[transition-state theory on r2SCAN+rVV10] bare molybdenum(110), MoO2Cl2 adsorbed on a full inhibitor layer of benzoic acid (bound by PhCOOH → C7H5O2* + ½ H2; 2.0 per nm²), less one molecule per cell,, slab cell with a surface area of 1.54 nm² (remark: not checked against measurements; with estimated vibrations): Arrhenius parameter Ea of molecular desorption at 400 °C = 5.56 eV, log10 of the prefactor of molecular desorption in s⁻¹ at 400 °C = 18.2, common logarithm of k_des in s⁻¹ for the molecularly adsorbed species leaving intact at 250 °C = -35.4, common logarithm of k_des in s⁻¹ for the molecularly adsorbed species leaving intact at 400 °C = -23.4, common logarithm of k_des in s⁻¹ for the molecularly adsorbed species leaving intact at 550 °C = -15.9
[transition-state theory on r2SCAN+rVV10] bare ruthenium(10-10), reaction Ru(EtCp)2 → Ru(EtCp)* + EtCp* (Ru(EtCp)2 = bis(ethylcyclopentadienyl)ruthenium) at a full inhibitor layer of aniline (bound by aniline → C6H6N* + ½ H2; 3.3 per nm²), in-plane cell area 0.92 nm², pressure of the gas 10 Pa (remark: not checked against measurements; crowded by its periodic images; from a constrained structure, not a true saddle; r2SCAN+rVV10's magnetism here may be an artefact; the inhibitors move aside, over an unknown barrier; with estimated vibrations): log₁₀ of the Arrhenius prefactor for the surface reaction starting from the adsorbed state, in s⁻¹, at 250 °C = 13.6, log10 of the first-order rate constant for reaction of the adsorbed species, in s⁻¹, at 250 °C = -40.1
[transition-state theory on r2SCAN+rVV10] a-SiO2 with a surface OH coverage of 4.1 per nm², reaction O-H* + CoCp(CO)2 → O-Co(CO)2* + CpH (CoCp(CO)2 = dicarbonyl(cyclopentadienyl)cobalt) at a full inhibitor layer of (dimethylamino)trimethylsilane (bound by SiMe3(NMe2) + H* → SiC3H9* + C2H7N; 2.8 per nm²), less one molecule per cell,, in-plane cell area 1.45 nm², pressure of the gas 10 Pa (remark: not checked against measurements; one patch of a glass that a learned potential made; the slab has a lower form; with estimated vibrations): log10 of the site-normalised net rate (s⁻¹) at 150 °C, parallel reactions not considered = -19.4, log10 of the site-normalised net rate (s⁻¹) at 250 °C, parallel reactions not considered = -15.8, log10 of the site-normalised net rate (s⁻¹) at 350 °C, parallel reactions not considered = -13.3
[rev-vdW-DF2//r2SCAN+rVV10] bare TiN(100), full inhibitor layer of 1,3-diisopropylimidazol-2-ylidene (bound by IiPr → C9H15N2* + ½ H2), 1.78 nm² cell, 1.7 molecules per nm² (remark: r2SCAN+rVV10 missed its lab check on layers' densities and losses; its electronic state is in doubt): total reaction energy of the layer divided by its number of molecules = -1.27 eV